Simulation summary

formula & system & method & remark & mean size of the quadrupole coupling C_Q of ⁶⁷Zn (highest of 8 quenched samples) [MHz] & scatter (1σ) of the mean size of the quadrupole coupling C_Q of ⁶⁷Zn (over 8 quenched samples) [MHz] & mean size of the quadrupole coupling C_Q of ⁷¹Ga (mean over 8 quenched samples) [MHz] & mean size of the quadrupole coupling C_Q of ⁷¹Ga (lowest of 8 quenched samples) [MHz] & mean size of the quadrupole coupling C_Q of ⁷¹Ga (highest of 8 quenched samples) [MHz] & scatter (1σ) of the mean size of the quadrupole coupling C_Q of ⁷¹Ga (over 8 quenched samples) [MHz] \\
\hline
amorphous InGaZnO4 & without defects & r2SCAN & such values missed their lab check; a learned potential made the glass & 24.1 & 1.5 & 16.1 & 14.4 & 17.9 & 1.1 \\